DFT results

NbPd2Te3 (P2_1/m) by vdW-DF-cx -> density 8.05 g/cm³, energy above competing phases 4 meV/atom, states at Fermi level 0.53 per eV per atom